compound; space group; system; functional; result
Cs1 F6 Rb1 Te1; #143; point defect V_F⁰ (4-fold site), 27-atom supercell; r²SCAN+D3(BJ)-ATM; theoretical energy of the lowest unoccupied state relative to the highest occupied state 1.468 eV
Ba1 Pt2 Zn2; #139; (100) facet, film thickness 4.3 Å; r²SCAN+SOC; N(E) within ~0.2 eV of E_F 0.400 states/eV per atom
Ni3 Sb1; #221; -; PBEsol+DMFT; "largest long-lived d-shell local moment in the paramagnetic state 0.094 μ_B; largest instantaneous d-shell moment m_inst 0.981 μ_B; effective mass enhancement 1.487"
Cl4 Sr1 Zn1; #88; (001) facet, film thickness 14.3 Å; HSE06 hybrid DFT; "mean nearest-neighbour distance 2.405 Å; geometric slab thickness excluding atomic radii 13.31 Å; min. internuclear distance 2.277 Å"